{"compound": "VW2Mo", "space_group": "Fm-3m, no. 225", "method": "DFT (r2SCAN)", "optical absorption per unit volume of a small spherical particle in water between 400 and 700 nm [μm²/μm³]": 11, "optical absorption per unit volume of a small spherical particle in water between 700 and 1350 nm [μm²/μm³]": 4.0}
{"compound": "TaIr3Ga2", "space_group": "P4/mmm", "method": "DFT (r2SCAN)", "optical absorption per unit volume of a small spherical particle in water between 400 and 700 nm [μm²/μm³]": 13, "optical absorption per unit volume of a small spherical particle in water between 700 and 1350 nm [μm²/μm³]": 7.3}